The etch step (*O)SiF3 + H2O(g) → *OH + SiF3(OH)(g) (H2O breaking the last Si-O back bond; once the site has reacted with 1 HF) on F-covered SiO2(0001) (α-quartz, 9.7 F/nm²) (supercell cross-section 1.44 nm²) was studied in HSE06-D3(BJ)//r2SCAN+rVV10 with a ωB97M-V cluster correction (remark: not checked against measurements), where its initial-state adsorption energy E_ad (negative for binding) equals -0.28 eV, its energy of the separated products relative to the separated reactants equals 0.21 eV, its reaction energy before product desorption (relative to isolated reactants) equals -0.32 eV and its desorption energy of the gas-phase product equals 0.53 eV.